First-principles data

Formula & Space group & Method & Result \\
\hline
monoclinic PdGa$_{2}$Sn & P2$_{1}$/m & r2SCAN meta-GGA & Pd 4d electron count per atom (filled states) 9.2; DOS-weighted average of E − E$_{F}$ over occupied Pd 4d states -3.87 eV; Ga 4s electron count per atom (filled states) 1.2; DOS-weighted average of E − E$_{F}$ over occupied Ga 4s states -6.12 eV; Ga 4p electron count per atom (filled states) 2.0; DOS-weighted average of E − E$_{F}$ over occupied Ga 4p states -3.97 eV \\
Pt3Cu5 & Cmmm & r2SCAN meta-GGA & Pt 5d electron count per atom (filled states) 9.2; DOS-weighted average of E − E$_{F}$ over occupied Pt 5d states -3.12 eV; Cu 3d electron count per atom (filled states) 9.7; DOS-weighted average of E − E$_{F}$ over occupied Cu 3d states -2.45 eV \\
Pd4Au4In & I4/mmm & r2SCAN meta-GGA & Pd 4d electron count per atom (filled states) 9.4; DOS-weighted average of E − E$_{F}$ over occupied Pd 4d states -2.36 eV; Au 5d electron count per atom (filled states) 9.7; DOS-weighted average of E − E$_{F}$ over occupied Au 5d states -4.28 eV; In 5s electron count per atom (filled states) 1.1; DOS-weighted average of E − E$_{F}$ over occupied In 5s states -6.54 eV \\
CaNiIrGe2 & I-4m2 & r2SCAN meta-GGA & Ge 4p electron count per atom (filled states) 3.2; DOS-weighted average of E − E$_{F}$ over occupied Ge 4p states -3.88 eV \\
rhombohedral TlSrSeCl & R3m & r2SCAN+rVV10 & Tl 6s electron count per atom (filled states) 1.9; band center ε_6s − E$_{VBM}$ of occupied Tl states -4.03 eV; Tl 6p electron count per atom (filled states) 1.0; Se 4p electron count per atom (filled states) 5.0; band center ε_4p − E$_{VBM}$ of occupied Se states -1.15 eV; Cl 3p electron count per atom (filled states) 5.7 \\
monoclinic AgCuZrSe$_{3}$ & P2$_{1}$/m & r2SCAN meta-GGA & Ag 4d electron count per atom (filled states) 9.9; band center ε_4d − E$_{VBM}$ of occupied Ag states -4.03 eV; Cu 3d electron count per atom (filled states) 9.7; band center ε_3d − E$_{VBM}$ of occupied Cu states -2.72 eV; Zr 4d electron count per atom (filled states) 2.7; Se 4p electron count per atom (filled states) 4.7 \\
PbNi(SO4)2 & C2/m & r2SCAN+U & S 3p electron count per atom (filled states) 1.2; band center ε_3p − E$_{VBM}$ of occupied S states -6.38 eV; O 2p electron count per atom (filled states) 4.9; band center ε_2p − E$_{VBM}$ of occupied O states -3.17 eV \\
cubic HfFe$_{4}$Sn & F$\bar{4}$3m & r2SCAN meta-GGA & Hf 5d electron count per atom (filled states) 3.3; DOS-weighted average of E − E$_{F}$ over occupied Hf 5d states -2.40 eV; Fe 3d electron count per atom (filled states) 6.7; DOS-weighted average of E − E$_{F}$ over occupied Fe 3d states -2.43 eV; Sn 5s electron count per atom (filled states) 1.4; DOS-weighted average of E − E$_{F}$ over occupied Sn 5s states -8.41 eV \\